Q: What does HSE06 give for the (100) surface of Pb5SSe3Te (I4mm) (6.5 Å film)?
A: The calculated Eg is 0.99 eV.